Computed values

| compound | space group | system | theory | result |
|---|---|---|---|---|
| Hf2Pt2S3Se5 | Pm | - | rev-vdW-DF2 | median optical transition energy E_med 2.421 eV |
| high-pressure clinoenstatite (MgSiO3) | - | ε_biax = +2% in the (100) plane, all other strains zero | PBEsol | median optical transition energy E_med 11.91 eV; elastic strain energy 6.591 meV/atom; average in-plane stress (σxx + σyy)/2 (tensile > 0) 5.360 GPa |
| SrBi2PbO6 | R3, no. 146 | - | HSE06+BSE | median optical transition energy E_med 5.554 eV |
| BeAg2F4 | I-42m, no. 121 | - | r²SCAN | median optical transition energy E_med 10.09 eV |
| CsICl6 | R-3 | -4.5% biaxial strain in the (0001) plane | TASK | median optical transition energy E_med 5.663 eV |
| Cs4Li2PBi | Amm2 | - | PBEsol | median optical transition energy E_med 2.735 eV |
| BaZn2As2 | P-3m1 | - | PBEsol | median optical transition energy E_med 2.857 eV |
| BaCaAl4O8 | Pm, no. 6 | biaxial ε∥ = -1.5%, (100) plane | PBEsol | median optical transition energy E_med 11.20 eV; elastic strain energy 4.816 meV/atom; average in-plane stress (σxx + σyy)/2 (tensile > 0) -4.423 GPa |
| Ca2TiGeO6 | I4/m, no. 87 | - | MS2 | median optical transition energy E_med 7.922 eV |
| CH6N3O4Re | P-1, no. 2 | P = 4 GPa | rVV10 | median optical transition energy E_med 7.167 eV |
| Mg2Cd5S5Se2 | Cm | - | TPSS | median optical transition energy E_med 5.803 eV |
| SiC2N4 | Pn-3m, no. 224 | ε_biax = +3.6% in the (111) plane, all other strains zero | TASK | median optical transition energy E_med 7.391 eV |